SiCl₃N(CH₃)₂ on the Sc/Si-terminated ScSi(010) surface (c < a < b setting) was studied in rev-vdW-DF2 (remark: some starts fell apart, so it may be short-lived), where its smallest bond length between Cl of the adsorbate and Sc of the surface equals 2.73 Å, its C–N bond distance in the adsorbate equals 1.46 Å, its N–Si bond distance in the adsorbate equals 1.70 Å and its r_max(Si–Cl), adsorbate-internal bonds equals 2.12 Å.
Within r²SCAN+rVV10 with PBEsol's Born charges and ε∞, rutile TiO2 with 1 Mg for Ti and 1 O vacancy in 8 formula units (lowest arrangement found, (001) film at -2% biaxial strain, space group Cm, the ideal rutile cell's axes a ≤ b, single domain at 0 K and fixed strain) (remark: this method missed its lab check; the cell is polar, so this may be a frozen ferroelectric's response; undoped rutile TiO2 comes out much too soft) is found to have a lowest principal static k-value of 60.9, a second-largest principal static dielectric constant of 63.8 and an ε_static (largest eigenvalue) of 85.8.
An O atom (bonded to 1 In and 2 Ga; 2.93 Å from the defect) at an O vacancy holding one H (charge +1; as H on metal; the missing O was bonded to 1 In, 2 Ga and 1 Zn; nearest metals Ga at 1.9 Å, Ga at 2.2 Å, In at 2.3 Å, Zn at 2.5 Å and Ga at 3.0 Å) in underdense amorphous InGaZnO₄ of density 4.75 g/cm³ was studied in r²SCAN (remark: such values missed their lab check; a learned potential made the glass), where its C_Q(¹⁷O) equals 5.80 MHz and its quadrupolar asymmetry equals 0.09.
Within transition-state theory on r²SCAN+rVV10, the reaction [C4H9O3P]H* + RuCp2 → [C4H9O3P]Ru(C5H5)* + CpH (RuCp2 = bis(cyclopentadienyl)ruthenium) at a full inhibitor layer of butylphosphonic acid (bound by BuPO3H2 + OH* → PC4H10O3* + H2O; 3.4 per nm²) on amorphous SiO₂ surface with an OH density of 4.1 nm⁻² (1.45 nm² cell, gas at 10 Pa) (remark: not checked against measurements; one patch of a glass that a learned potential made; the slab has a lower form; with estimated vibrations) is found to have a log10 of the rate coefficient for desorption of the gaseous product in s⁻¹ at 250 °C of 7.1 and a log10 of the reactive uptake coefficient at 250 °C of -22.8.
Si–N bond rupture upon H₃PO₄ attack on the silicon nitride model compound Si(NH₂)₂F-NHSiH₃ in aqueous media (1 further explicit water, etchant at 1 mol/L, associative path) was studied in PBE0-D3(BJ)/SMD//B3LYP-D4 (remark: this method missed its lab check), where its Gibbs energy of the third reaction intermediate (adduct) minus the summed Gibbs energies of the individual reactants at 25 °C equals -66.3 kJ mol⁻¹, its ΔG of adduct intermediate IM4 with respect to the separate reactants at 25 °C equals -78.1 kJ mol⁻¹, its Gibbs free energy of the fifth intermediate (adduct) relative to the separated reactants at 25 °C equals -95.8 kJ mol⁻¹, its Gibbs free energy of TS6 (Si-N bond cleavage) relative to the separated reactants at 25 °C equals -67.8 kJ mol⁻¹ and its Gibbs free energy of the product complex relative to the separated reactants at 25 °C equals -100.2 kJ mol⁻¹.
Within rev-vdW-DF2, HBr_ads on molybdenum (321) is found to have a smallest bond length between Br of the adsorbate and Mo of the surface of 2.74 Å and a Br–H bond distance in the adsorbate of 1.50 Å.
Within PBEsol on rescaled r²SCAN geometries, the bound Cl–vacancy pair, with the vacancy on the Cu site, in CuAl₂ in I4/mcm, no. 140 (Cl next to 4 Al and 2 Cu, one Al atom moved from its own site to a site of Cu, including the vacancy's formation, Cl taken from HCl with release of H2, removed Cu referred to the pure element) (remark: not checked against measurements) is found to have a dissolution energy neglecting zero-point vibrations of 2.63 eV and an impurity solution energy after r2SCAN zero-point correction of 2.61 eV.
Within LAK on r²SCAN geometries, an H atom (neighbours Ga at 1.58 Å (which has 3 O), In at 2.29 Å (5 O); nearest O at 2.75 and 2.84 Å) at an O vacancy holding one H (charge 0; as H on metal; the missing O was bonded to 2 In and 1 Ga; nearest metals Ga at 1.8 Å, In at 2.3 Å, In at 2.6 Å, In at 3.7 Å and In at 3.7 Å) in amorphous In-Ga mixed oxide with a molar In-to-Ga ratio of 1:1 (remark: a learned potential made the glass; it may ionize in a larger cell; this form is never the stable one in HSE06) is found to have a spin-up minus spin-down s-electron count in the atomic PAW sphere of 0.004 electrons.
The reaction H(surface) + 1/2 F2(g) → F(surface) + 1/2 H2(g) on H-terminated Si(110) (one H per top Si atom) with 0.8 H per nm² replaced by F (1.25 nm² cell) was studied in RPBE//r²SCAN+rVV10 (remark: r2SCAN+rVV10 missed its lab check on metals), where its mean reaction energy between zero coverage and this coverage equals -3.54 eV.
Ta dissolved in CoSi₂ in Fm3̄m, no. 225 (rich limits set by the pure elements or spontaneous vacancies, ignoring other compounds) was studied in RPBE on r²SCAN geometries (remark: not checked against measurements), where its Co-rich equilibrium activation enthalpy of interstitial diffusion, with its most stable site as the zero of energy equals 3.19 eV and its Si-rich equilibrium activation enthalpy of interstitial diffusion, with its most stable site as the zero of energy equals 2.80 eV.
Within r²SCAN, Al-terminated fluorite PtAl2(111) with a flat, clean surface (cut with its top layer 0.85 Å above the next (Pt) layer, primitive surface cell) is found to have a top interlayer relaxation Δd12 (negative = contraction) of -29.5 %.
Within harmonic transition-state theory on rev-vdW-DF2, loss of one Br atom from adsorbed AlH₃Br to the surface, forming AlH₃* and Br*, on Al-terminated Al₃Ta(110) (remark: this method missed its lab check on barriers) is found to have a log10 k_fwd (s⁻¹) at 200 °C of 11.7, a log10 k_fwd (s⁻¹) at 300 °C of 11.9, a log10 k_fwd (s⁻¹) at 400 °C of 12.1 and a log10 of the reverse rate constant in s⁻¹ at 300 °C, per site at unit coverages of 11.0.
Br(N) in beta-Si₃N₄ (on the 2c site with 3 Si neighbours at a mean 1.73 Å) was studied in HSE06 (remark: the host's gap may be too narrow), where its charge-state transition level (+/2+) referenced to the VBM equals 2.44 eV, its charge-state transition level (+/2+) under the CBM equals 3.33 eV, its charge-state transition level (0/+) referenced to the VBM equals 3.02 eV and its charge-state transition level (0/+) under the CBM equals 2.75 eV.
the gas-phase dissociative electron attachment e⁻ + SnMe3(SiH3) → SnMe3⁻ + SiH3 was studied in ωB97M-V//ωB97X-D3(BJ) (remark: not checked against measurements), where its thermodynamic energy threshold E_thr at 0 K equals 1.33 eV.
An In atom (bonded to 6 O; 2.58 Å from the defect) at interstitial H (charge +1; as a hydroxyl; nearest metals Zn at 2.4 Å, In at 2.6 Å, Ga at 2.7 Å, In at 3.1 Å and In at 3.1 Å) in amorphous oxide with a metal composition of In:Ga:Zn = 3:1:1 was studied in r²SCAN (remark: not checked against measurements; a learned potential made the glass; without the cell's charged background, about 0.2 eV higher per unit of positive charge; with the core hole its sign may differ), where its initial-state ΔBE(In 1s) vs. the In mean in the defect-free film equals -0.31 eV and its initial-state In 1s core-level binding energy shift relative to the same atom in the defect-free structure equals 0.01 eV.
Within optB88-vdW//rev-vdW-DF2, the splitting of SiH₃SiH₂* into SiH₃* and SiH₂* on the silicon-terminated (021) face of ZrSi₂ (c the shortest axis, b the longest) (remark: the same calculation in rev-vdW-DF2 missed its lab check) is found to have an activation barrier relative to the adsorbed reactant of 0.54 eV.
Within TASK, extra H atom at an interstitial site near the amorphous ZrO₂/amorphous Al₂O₃ interface (0.6 Å into the amorphous Al2O3 from interface 1, bonded to 1 O at charge +1, bonded to 2 Zr at charge -1) (remark: one site in one model; the same calculation in HSE06 missed its lab check) is found to have an effective electron correlation energy, U_eff, of the defect in charge state 0 of -3.56 eV.
An In atom (bonded to 6 O at 2.14 to 2.28 Å) in amorphous oxide with a metal composition of In:Ga:Zn = 4:2:3 (defect-free, quenched sample 2) was studied in r²SCAN with semicore states (remark: such values missed their lab check, which had only other elements; a learned potential made the glass), where its nuclear quadrupole interaction constant C_Q(¹¹⁵In) equals 90 MHz.
Within r²SCAN, O-vacancy defect near the interface of an amorphous HfO₂ film on amorphous SiO₂ (0.3 Å into the amorphous HfO2 from interface 1, total charge +2, reaction: H in the O vacancy + H on a nearby anion → the vacancy + H2) (remark: one path at one site in one model; may include a change elsewhere in the stack; not checked against measurements) is found to have an Ea (forward) of 2.00 eV, a reverse energy barrier of 1.64 eV and an energy change of the reaction (products minus reactants) of 0.37 eV.
Y-doped rutile TiO₂ with 2 Y replacing Ti and 1 O vacancy per 8 formula units (lowest arrangement found, (101) film clamped to the lattice of RuO2, space group P1) was studied in r²SCAN+rVV10 (remark: not checked against measurements; the rutile cell is partly reconstructed), where its strain energy with respect to the stress-free structure equals 93.3 meV per formula unit, its average biaxial stress (+ tensile, − compressive) equals -4.1 GPa, its strain applied to the film plane via the basal-plane lattice parameter (tension positive) equals -5.73 % and its in-plane strain imposed via lattice parameter c (positive = tensile) equals -0.98 %.
Within ωB97M-V//ωB97X-D3(BJ), the separation of Sn(CF₃)⁺ into Sn⁺ and CF₃ fragments in vacuum (remark: not checked against measurements) is found to have a dissociation energy D_0 of 1.71 eV.
Within PBEsol + Landauer transport, the hcp Ru(0001) / 4 atomic planes of rock-salt TiN(001) / hcp Ru(0001) junction (listed from the bottom up, matched at 16:11:16 surface cells, strained by up to 2.1%, each crystal's close-packed rows turned from the last one's by 4° then 4°) (remark: the same calculation in r2SCAN missed its lab check on sharp joins of pure metals; an idealized interface) is found to have a specific resistance of 1.67 fΩ m², a mean electron reflectivity of 73.8 % and a Landauer–Büttiker conductance per unit area of 0.4407 ×10¹⁵ S/m².
B2 MgRh (r2SCAN structure) was studied in r²SCAN with spin–orbit coupling + Boltzmann transport with a constant mean free path (remark: the same calculation in r2SCAN missed its lab check), where its 1/(e·abs(mean RH)) at 295 K equals 6.54 ×10²² cm⁻³ and its Hall mobility per nanometre of carrier mean free path (T = 295 K) equals 1.23 cm²/Vs.
Within r²SCAN, Cd on Si's site in 3C-SiC in F-43m (remark: this charge state isn't settled) is found to have a r_min(Cd–C), charge state q = +1 of 2.18 Å and a displacement of Cd from the lattice site in charge state +1 of 0.01 Å.